Computed values

Y6Si2SeS3 [C2/m] | r²SCAN (remark: metallic, and in good metals electrons carry most of the heat) | bulk over shear modulus 1.49 | longitudinal sound speed 5.79 km/s | transverse sound speed 3.44 km/s | mean sound speed 3.81 km/s | Debye temperature 399 K | minimum lattice thermal conductivity 0.87 W/(m K)
SrTaF7 [P21/m] | r²SCAN | bulk over shear modulus 1.89 | longitudinal sound speed 4.22 km/s | transverse sound speed 2.35 km/s | mean sound speed 2.62 km/s | Debye temperature 331 K | minimum lattice thermal conductivity 0.89 W/(m K)